DFT results

Q: What does PET-OMat-S (machine-learned potential) give for substitutional In on the Mg site in MgFeB4 [#191] (1 out of 4)?
A: The substitution energy E_sub is 2.50 eV.

Q: What does DFT (PBE) give for the (0001) surface plane of Pt2Al3 [#164] (15.7 Å slab)?
A: The specific surface energy is 1.45 J/m2.